DFT results

formula, space group, case, theory, remark, result
Ti3Zr2Ge4, P21/c, -, hybrid DFT (HSE06), -, average DOS within approximately ±0.4 eV of the Fermi level 0.470 states/eV per atom
Ti8C4O3, C2/m, "neutral titanium vacancy (next to 2 C and 3 O), 30 atoms/cell", DFT (PBEsol), -, average DOS within approximately ±0.4 eV of the Fermi level 0.410 states/eV per atom
AlPd9Ti2, P4/mmm, -, r2SCAN+rVV10, -, average DOS within approximately ±0.4 eV of the Fermi level 0.447 states/eV per atom
YTaGe, I4/mmm, "neutral Ta interstitial, 30-atom cell", DFT (PBEsol), -, average DOS within approximately ±0.4 eV of the Fermi level 0.703 states/eV per atom
TaNb4C5, R-3m, "neutral Ta-on-Nb antisite (site 1 of 2), 40-atom cell", r2SCAN+SOC, -, average DOS within approximately ±0.4 eV of the Fermi level 0.342 states/eV per atom
Cu3CaS3, R-3, "scandium incorporated on the calcium sublattice, substitution level 1/8", OFR2, -, average DOS within approximately ±0.4 eV of the Fermi level 0.637 states/eV per atom
PtCoGe2, P21/m, "neutral cobalt-on-platinum antisite, 32 atoms/cell", hybrid DFT (HSE06), -, average DOS within approximately ±0.4 eV of the Fermi level 0.204 states/eV per atom
In2Pd4La, I4/mmm, -, rSCAN, -, average DOS within approximately ±0.4 eV of the Fermi level 0.408 states/eV per atom
Ni5Co3Ru2, P3m1, "platinum incorporated on the nickel sublattice (site 4 of 5), Pt doping level: 20%", DFT (r2SCAN), -, average DOS within approximately ±0.4 eV of the Fermi level 1.106 states/eV per atom; spin polarisation near the Fermi level -37.38 %; max. atomic spin moment ms 2.078 μB
Rh2SrSiGe, I4mm, -, AM05, -, average DOS within approximately ±0.4 eV of the Fermi level 0.367 states/eV per atom
Al5Co2, P63/mmc, "copper incorporated on the cobalt sublattice (6-fold site), substitution level 1/8", DFT (PBEsol), -, average DOS within approximately ±0.4 eV of the Fermi level 0.308 states/eV per atom
InBPAs, Pmm2, "neutral In vacancy, 32-atom cell", DFT (PBEsol), -, average DOS within approximately ±0.4 eV of the Fermi level 0.182 states/eV per atom
NiRhCaSi2, I-4m2, "neutral silicon vacancy, 25 atoms/cell", DFT (r2SCAN), -, average DOS within approximately ±0.4 eV of the Fermi level 0.515 states/eV per atom
MoZr2HfC4, P-1, "nitrogen incorporated on the carbon sublattice (next to 2 Hf, 1 Mo and 3 Zr), substitution level 1/16", DFT (PBEsol), -, average DOS within approximately ±0.4 eV of the Fermi level 0.327 states/eV per atom
Bi2Pd4Sr, P42/mnm, -, r2SCAN+SOC, -, average DOS within approximately ±0.4 eV of the Fermi level 0.506 states/eV per atom
AgRuO4, C2/c, -, r2SCAN+rVV10, -, average DOS within approximately ±0.4 eV of the Fermi level 0.493 states/eV per atom
Ca2Pd3Si, R-3m, "neutral Ca vacancy, 24-atom cell", HISS, -, average DOS within approximately ±0.4 eV of the Fermi level 0.218 states/eV per atom
SrLa3Ti4O12, Pmm2, "F substituting for O (site 2 of 6), 1 in 24", HSE12, doubtful: the cell isn't fully relaxed, average DOS within approximately ±0.4 eV of the Fermi level 0.211 states/eV per atom
Al3RhMg2, R-3m, "cobalt incorporated on the rhodium sublattice, substitution level 1/4", optB86b-vdW, -, average DOS within approximately ±0.4 eV of the Fermi level 0.382 states/eV per atom
Al2MoTi3, P-3m1, "neutral molybdenum-on-aluminum antisite, 54 atoms/cell", DFT (LDA), -, average DOS within approximately ±0.4 eV of the Fermi level 0.603 states/eV per atom
Zr2PtSi2, P4/mbm, -, hybrid DFT (HSE06), -, average DOS within approximately ±0.4 eV of the Fermi level 0.316 states/eV per atom
WMoTa2N2, P4mm, -, DFT (PBEsol), -, average DOS within approximately ±0.4 eV of the Fermi level 0.238 states/eV per atom; mixing enthalpy with respect to P4/nmm TaMoN and P4/nmm TaWN -1.873 meV atom⁻¹
La3In5, Cmcm, "Ga substituting for In (site 2 of 3), 5% Ga", HISS, -, average DOS within approximately ±0.4 eV of the Fermi level 0.539 states/eV per atom
Mo3TiS2Se6, Cm, "phosphorus incorporated on the sulfur sublattice (next to 1 Mo and 2 Ti), substitution level 1/4", HSEsol, -, average DOS within approximately ±0.4 eV of the Fermi level 0.228 states/eV per atom
IrNb, P4/mmm, -, HISS, -, average DOS within approximately ±0.4 eV of the Fermi level 0.676 states/eV per atom
GaAl, R-3m, "neutral hydrogen interstitial, -1.5% biaxial strain in the (0001) plane (cubic {111}), 32-atom supercell", DFT (PBEsol), -, average DOS within approximately ±0.4 eV of the Fermi level 0.387 states/eV per atom
Ca2AgCu3Sn4, P-4m2, "neutral Cu-on-Sn antisite (site 1 of 3), 30-atom cell", hybrid DFT (HSE06), -, average DOS within approximately ±0.4 eV of the Fermi level 0.346 states/eV per atom
W3V2C2N3, P3m1, "molybdenum incorporated on the tungsten sublattice (site 3 of 3), substitution level 1/12", GAM, -, average DOS within approximately ±0.4 eV of the Fermi level 0.265 states/eV per atom
Hf3Ge2, P4/mbm, -, r2SCAN+SOC, -, average DOS within approximately ±0.4 eV of the Fermi level 0.609 states/eV per atom
CoHfSi, Pnma, "tungsten incorporated on the hafnium sublattice, W doping level: 12.5%", DFT (r2SCAN), -, average DOS within approximately ±0.4 eV of the Fermi level 0.577 states/eV per atom
Sn3Ge4, Cm, "neutral tin vacancy (site 1 of 6), 42 atoms/cell", DFT (PBEsol), doubtful: it relaxed to a cell whose proportions differ from the given one's by over 8%, average DOS within approximately ±0.4 eV of the Fermi level 0.216 states/eV per atom
Ag2AsS3, Cm, "tellurium incorporated on the sulfur sublattice (next to 2 Ag and 2 As), substitution level 1/15", vdW-DF-cx, -, average DOS within approximately ±0.4 eV of the Fermi level 0.282 states/eV per atom